{"compound": "IrSb", "space_group": "#194", "method": "r²SCAN+rVV10, for its lowest face", "surface formation energy per unit area [J/m²]": 1.25, "Φ [eV]": 4.88}
{"compound": "Sc2TeO6", "space_group": "#150", "method": "r²SCAN, for its lowest face", "surface formation energy per unit area [J/m²]": 1.31}